DFT results

crystal	symmetry	case	theory	remark	result
the gas-phase reaction BiH2(OSiMe3) → BiH + SiMe3(OH)	-	-	transition-state theory on CCSD(T)//PBE0-D3(BJ)	not checked against measurements; the products need a change of spin	log10 of the high-pressure-limit rate constant in s⁻¹ at 200 °C -4.1; log10 of the high-pressure-limit rate constant in s⁻¹ at 300 °C -1.1; log10 of the high-pressure-limit rate constant in s⁻¹ at 400 °C 1.1
Zn at the Σ13 (320)[001] symmetric tilt grain boundary in fcc Cu	-	one solute atom per 0.69 nm²	DFT-r2SCAN	this method missed its lab check	ΔE_seg for the most stable segregation site, bulk Cu substitutional reference (negative = attractive) -0.18 eV
amorphous multicomponent oxide with In, Ga and Zn cations in a mole ratio of 4:1:1	-	In atom (neighbours O at 2.08, 2.13, 2.13, 2.15 and 2.35 Å; nearest metal In at 3.19 Å; 2.75 Å from the defect) at an O vacancy (charge +2; the missing O was bonded to 2 In and 2 Zn; nearest metals In at 2.0 Å, Zn at 2.4 Å, In at 2.7 Å, Zn at 2.8 Å and In at 3.4 Å)	DFT-r2SCAN	such values missed their lab check, which had only other elements; a learned potential made the glass; includes a lasting rearrangement of the glass	¹¹⁵In NQCC (C_Q) -209 MHz; quadrupolar asymmetry parameter ηQ 0.65
WO(C2H5)Cl3* → WO(C2H4)Cl3* + H* on W(110)	-	-	rev-vdW-DF2	this method missed its lab check	barrier height from the adsorbed reactant to the transition state 0.68 eV
dissociation of adsorbed Ti(CH3)F3 into adsorbed TiF3 and CH3 on the Al-terminated Al3Ti(110) surface	-	-	rev-vdW-DF2	-	d(Ti–C) at the transition state for the bond being cleaved 3.68 Å; absolute value of the transition-state imaginary frequency, frozen slab 82 cm-1; net adsorbate charge at the transition state from Bader analysis -2.21 e; zero-point vibrational energy correction to the forward reaction barrier -0.05 eV
monoclinic zirconium oxide	-	fluorine interstitial, spin-polarized, total moment 1 μB at charge state 0 and 0 μB at charge state -1, not the lowest-energy structure but a metastable one at charge state 0	HISS	-	mass-weighted structural difference ΔQ = (Σ mi ΔR_i²)^½ between charge states 0 and -1 2.89 amu^½ Å; maximum displacement of any atom between the q = 0 and q = -1 geometries 0.26 Å
clean Mo(110)	-	reaction Mo(PhEt)2 → C16H19Mo* + H* (by C-H scission; Mo(PhEt)2 = bis(ethylbenzene)molybdenum) at a full inhibitor layer of 3-hexyne (bound by hexyne → C6H9* + ½ H2; 3.3 per nm²), less one molecule per cell,, 1.54 nm² surface unit cell, gas-phase pressure of 10 Pa	transition-state theory on r²SCAN+rVV10	not checked against measurements; a structure isn't fully relaxed; with estimated vibrations	log10 of the reactive sticking coefficient at 250 °C -3.3
surface reaction CH3N(C)CHCHN(CH2)CH2(a) → CH2N(CH2)CHCH(a) + CH3NC(a) over Ni-terminated Ni2Si(100) (δ phase, axes b < a < c)	-	-	r²SCAN+rVV10//rev-vdW-DF2	the same calculation in rev-vdW-DF2 missed its lab check	barrier height from the adsorbed reactant to the transition state 1.44 eV
Ta(OMe)5 adsorbed on α-cristobalite SiO2(101) with 4.9 single silanols per nm²	-	molecular adsorption, coverage 0.61 nm⁻²	rev-vdW-DF2//r²SCAN+rVV10	the same calculation in r2SCAN+rVV10 missed its lab check; counts from the monomer, though the vapour can be largely dimers	Ead (negative values indicate attraction to the surface) -1.19 eV
amorphous In-Ga-Zn oxide (In:Ga:Zn = 3:1:2)	-	O atom (bonded to 3 In and 1 Ga; 2.59 Å from the defect) at an O vacancy holding one H (charge -1; as H on metal; the missing O was bonded to 4 In; nearest metals In at 1.9 Å, In at 2.0 Å, In at 2.3 Å, In at 2.3 Å and Ga at 3.5 Å)	LAK on r²SCAN geometries	such values missed their lab check; a learned potential made the glass; metals trap two of the electrons, and in HSE06 such forms are almost never as stable as charge +1	NQCC C_Q for ¹⁷O -2.34 MHz
an isolated pair of neutral Kr and Hg atoms	-	lowest electronic state found, relative to the separate atoms	scalar-relativistic PBE0	not checked against measurements	E_int at R = 0.35 Å 9826.9 eV; E_int at R = 0.4 Å 6785.9 eV; E_int at R = 0.45 Å 4783.8 eV; E_int at R = 0.5 Å 3403.4 eV; E_int at R = 0.6 Å 1829.7 eV; E_int at R = 0.7 Å 1067.3 eV
layered hexagonal phase of Al0.67Sc0.33N with an yttrium cation fraction of 8.33%, constrained to stay flat	-	epitaxially strained to the (0001) plane of the wurtzite phase at -1% biaxial strain, single Al28Sc16Y4N48 SQS	r²SCAN+rVV10	not checked against measurements	relative energy (wurtzite film = 0) 288.3 meV per formula unit
free-standing HfO2 slab (parent phase: monoclinic P21/c, orientation: (100), cation layers: 6)	-	HCl uptake: 1 per 27 Å² per face	PBEsol on r²SCAN+rVV10 geometries	not checked against measurements; sensitive to the arrangement of H	absolute difference in E_vac between the top and bottom surfaces 0.01 eV
reaction Cu(acac)2* → Cu(acac)* + acac* on Al-terminated θ-CuAl2(001) precovered with 1.6 acac per nm²	-	1.83 nm² cell, acac: acetylacetonate	rev-vdW-DF2	this method missed its lab check on clean surfaces' barriers; the surface itself rearranges; the layer rearranges into a higher form than its reference, and a lower one may exist; it may split as it lands; the barrier may be far too high, as the path may not begin at the reactant's lowest pose; the saddle has no imaginary mode on a rigid slab	barrier height from the adsorbed reactant to the transition state 0.78 eV
carbon-doped oxide (SiCOH) with one CH3 for every three Si (amorphous Si30C10O55H30 model)	-	one HCl molecule, diffusion bottleneck in a single cell, its center 1.02 Å from the closest atom of the guest-free glass, closest contact d(H–O) = 1.89 Å	transition-state theory on r²SCAN+rVV10	not checked against measurements; the glass is a bond-switching model; uncertain by an order of magnitude or more; a real film may be far more permeable	log₁₀ gas permeability in mol·m/(m²·s·Pa), that cell, dilute limit, 200 °C -20.4; log₁₀ gas permeability in mol·m/(m²·s·Pa), that cell, dilute limit, 400 °C -18.8
B20 cobalt monosilicide	P213	hafnium dopant on a cobalt site	DFT-r2SCAN	not checked against measurements	lowest eigenvalue of the elastic dipole tensor (positive for lattice expansion) 23.1 eV; intermediate eigenvalue of the elastic dipole tensor (positive for lattice expansion) 23.1 eV; largest principal value of the elastic dipole tensor (positive for lattice expansion) 29.7 eV
first transition state in the aqueous cleavage of the Si-C bond of Si(OH)3-CH2NH2 (a cluster model of a low-k film, as made or after a plasma) by OH⁻	-	3 further explicit waters, etchant at 1 mol/L, associative path; at this point: Si-O forms	ωB97M-V/SMD//B3LYP-D4	-	Si-C Wiberg bond order (bond to the leaving group) 0.68; IAO net charge q(Si) of the central atom 1.75 e; IAO atomic charge on the departing C atom -0.58 e; Wiberg bond index of the forming Si–O bond 0.26
aluminium nitride	-	hafnium interstitial, at the global minimum of its migration energy profile	DFT-PBEsol	a rival form or path lies close; not checked against measurements	ΔV_rel (q = +2, EF = EV) 22.9 Å³; ΔV_rel (q = +2, EF = EC) 36.1 Å³
low-density a-InGaZnO4 (ρ = 5.53 g/cm³)	-	In atom (bonded to 5 O; 3.61 Å from the defect) at an O vacancy (charge +2; the missing O was bonded to 1 In and 2 Ga; nearest metals In at 2.1 Å, Ga at 2.6 Å, Ga at 2.6 Å, In at 3.3 Å and Zn at 3.4 Å)	DFT-r2SCAN	not checked against measurements; a learned potential made the glass; without the cell's charged background, about 0.2 eV higher per unit of positive charge; with the core hole its sign may differ	initial-state indium 1s core-electron binding energy minus its mean value in the film without defects -0.33 eV; initial-state chemical shift of the In 1s XPS binding energy from the same atom's defect-free value -0.04 eV
V,N-codoped polar orthorhombic HfO2 (Pca2₁) with V on 6.25% of cation sites and N on 3.12% of anion sites	-	cell relaxed to zero stress, single Hf30V2O62N2 SQS, all units switched together via the tetragonal structure	HSE06 on r²SCAN+rVV10 geometries	-	theoretical band gap (at the transition state) 3.46 eV
amorphous multicomponent oxide with In, Ga and Zn cations in a mole ratio of 1:3:2	-	O atom (bonded to 2 In and 1 Zn at 1.99 to 2.09 Å), quenched sample no. 2, free of defects	r²SCAN with semicore states	such values missed their lab check; a learned potential made the glass	NQCC C_Q for ¹⁷O 6.06 MHz
aqueous conversion of [Sr(C2H4NO2)(H2O)7]⁺ (dodecahedral, singlet, ligand bound by 1 carboxyl O) to [Sr(C2H4NO2)(H2O)5]⁺ (pentagonal bipyramidal, singlet, ligand bound by 1 amine N and 1 carboxyl O)	-	balanced by liquid water; ligand, in any protonation state: glycinate	ωB97M-V/SMD//B3LYP-D4 with no outer waters	not checked against measurements	Gibbs energy change under standard-state conditions at 25 °C 4.1 kJ/mol
gaseous [Mg(NEtMe)2]2	-	-	PBE0-D3(BJ)	-	min. d(Mg-N) (central atom–ligand) 1.915 Å; d_max(Mg-N), center to ligand 2.084 Å; IAO net atomic charge on the central magnesium atom 1.55 e; Bader charge of the central Mg atom 1.68 e; distance between the two central atoms 2.857 Å
ferroelectric LiTaO3	R3c	interstitial W	DFT-HSE06	a lower state may be missing; a further charge may be stable; this method missed its lab check	lowest value of q among the stable charge states 0.00 e
hydrogenated a-SiCN containing 21 atom % H (Si46N32C26H28 supercell)	-	reaction Si-H + NH3 → Si-NH2 + H2 of one molecule with one Si-H bond, at one 1.49 Å bond picked for a low transition state, with the attacked Si bonded to 1 H and 3 N, and the leaving H to 1 Si, in the product	r²SCAN+rVV10	the glass is a bond-switching model	r(Si_attacked–N_molecule) 1.71 Å
rutile germanium oxide	P42/mnm	carbon dopant on an oxygen site	DD-RSH-CAM	the host's gap may be too wide	charge-state transition level (0/-1) referenced to the VBM 3.17 eV; charge-state transition level (0/-1) under the CBM 2.07 eV
dissociation of adsorbed SiF2CH3 into adsorbed CH3 and SiF2 on the Si-terminated Mo3Si(110) surface	-	-	r²SCAN+rVV10//rev-vdW-DF2	the same calculation in rev-vdW-DF2 missed its lab check	barrier height from the adsorbed reactant to the transition state 0.71 eV
V_O with 2 added H near the a-Al2O3/a-InGaZnO4 interface	-	at a depth of 5.1 Å in amorphous Al2O3 from interface 1	DFT-r2SCAN	one site in one model; the passivant doesn't stay bonded at the defect; this method missed its lab check	O–H interatomic distance, q = +4 0.972 Å; harmonic O-H stretch wavenumber, charge state +4 3660 cm-1; fundamental O-H stretch frequency (anharmonic), charge state +4 3483 cm-1; harmonic O-D bond-stretching wavenumber, charge state q = +4 2665 cm-1; ν_anh(O-D), charge +4 2570 cm-1
a free-standing (112) film of 4 cation layers cut from anatase (I41/amd) TiO2	-	bare	PBEsol on r²SCAN+rVV10 geometries	not checked against measurements	surface energy γ (mean of both faces) 0.87 J/m^2; absolute difference in E_vac between the top and bottom surfaces 0.00 eV
NO⁺ formation by elimination of neutral Co(CO)2 from gas-phase Co(CO)2(NO)⁺	-	-	ωB97M-V//ωB97X-D3(BJ)	not checked against measurements; the double hybrid and the other functionals disagree; unsure, as CCSD(T) disagrees; spin-contaminated	dissociation energy D_0 3.59 eV
isolated neutral Co–Pb atom pair	-	lowest-energy electronic solution found, interaction potential in units of the bare nucleus–nucleus Coulomb energy	scalar-relativistic r²SCAN	not checked against measurements	screening function at r = 0.35 Å 0.0863; screening function at r = 0.4 Å 0.0674; screening function at r = 0.45 Å 0.0537; screening function at r = 0.5 Å 0.0431; screening function at r = 0.6 Å 0.0275; screening function at r = 0.7 Å 0.0179
amorphous In-Ga-Zn oxide (In:Ga:Zn = 1:3:6)	-	O atom (neighbours Ga at 1.94 Å (which has 3 O), Zn at 2.00 Å (4 O), Zn at 2.01 Å (4 O), In at 2.25 Å (6 O); 2.6 Å from the defect) at an O vacancy (charge +1; the missing O was bonded to 1 Ga and 3 Zn; nearest metals Ga at 1.7 Å, Zn at 2.1 Å, Zn at 2.4 Å, Zn at 2.7 Å and Zn at 3.3 Å)	LAK on r²SCAN geometries	a learned potential made the glass; this form is never the stable one in HSE06	local s spin magnetization inside the PAW sphere 0.013 electrons; np↑ − np↓ within the atomic PAW sphere 0.071 electrons